When rhombohedral MgI2 in R-3m, rhombohedral is calculated with HSE06, the theoretical least direct gap is 4.65 eV, the theoretical band gap with spin-orbit coupling is 3.84 eV and the theoretical least direct gap with spin-orbit coupling is 4.30 eV.